* bare ruthenium(0001), reaction HfCp(NMe2)3 → Hf(C5H5)(NMe2)2* + NMe2* (HfCp(NMe2)3 = (cyclopentadienyl)tris(dimethylamido)hafnium) at a full inhibitor layer of thiophene (bound by thiophene → C4H4S*; 2.5 per nm²), 1.57 nm² cell: r2SCAN+rVV10 Bader charge of the reacting Ru atom at the transition state 0.22 e, Bader charge of the reacting Hf atom at the transition state 2.26 e, Bader charge of the reacting N atom at the transition state -1.07 e